Simulation summary

We ran HSE06 hybrid DFT on Gd2W3O12 (P2_13, cubic) and found that its high-frequency dielectric constant is 2.47, its lowest zone-center optical phonon frequency is 34 cm-1, its maximum zone-center phonon frequency with LO-TO splitting is 1032 cm-1 and its Reststrahlen band width (Re ε < 0) within 770–1250 cm⁻¹ is 127 cm-1.
We ran DFT (PBEsol) on Ta2IrAl3 (11-20) (P6_3/mmc, hexagonal) and found that its surface energy γ is 2.29 J/m^2.
We ran r²SCAN+rVV10 on Sb4TeSe5 (P2_1/m, monoclinic) and found that its volume per atom is 28.8 Å3/atom.
We ran r²SCAN+rVV10 on MoAs2Te2 (R3m) and found that its E_form is -0.18 eV atom⁻¹.
We ran r2SCAN meta-GGA on Tl2ZrSe3 (10-1) (P2_1/m, monoclinic) and found that its surface energy γ is 0.14 J/m^2.
We ran strained cells' stresses (r²SCAN+rVV10) on W3MoSe8 (P-6m2, hexagonal) and found that its AMSET input longitudinal modulus is 100 GPa.
We ran r²SCAN+rVV10 on ZrNbS4 (P-3m1, trigonal) and found that its intermediate-to-maximum principal plasma frequency ratio is 1, its solar absorptance of a flat surface is 66 %, its luminous transmittance in daylight (10 nm film) is 34 %, its localised surface plasmon Q factor (−ε1/ε2) for 1550 nm light is 0.00, its reflectivity at 1550 nm is 46 % and its absolute reflectance anisotropy between polarizations at 1550 nm is 28 points.
When RhBO3 (R-3c, rhombohedral) (temperature: 300, mass of: Rh, mass: 27.0) is calculated with Boltzmann equation in r²SCAN, with Rh's mass set to 27, the relative coherence contribution to the lattice thermal conductivity at 300 K (BTE, r2SCAN, one element's mass changed) is 1.00 %, the Γ_4ph/Γ_total of heat-carrying phonons at 300 K (r2SCAN, BTE, mass of one element changed) is 5.0 %, the phonon mean free path at 50% cumulative lattice thermal conductivity at 300 K (BTE, r2SCAN, one element's mass changed) is 75.3 nm, the κL along a at 300 K (BTE, r2SCAN, one element's mass modified) is 70.49 W/(m·K), the r2SCAN lattice thermal conductivity κ_lat in the b direction at 300 K from the Boltzmann transport equation with one element's mass altered is 70.49 W/(m·K) and the phonon thermal conductivity in the c direction at 300 K from the BTE with r2SCAN force constants and one element assigned a different mass is 75.73 W/(m·K).